Calculated properties

KEuAlNbO6 (space group P1, no. 1), U: 5, valence: 3 | r2SCAN+U, with Eu³⁺ and U = 5 eV | uppermost filled 4f level position calculated with r2SCAN + Hubbard U -4.9 eV | bottom of the unoccupied 4f states (r2SCAN+U) 0.8 eV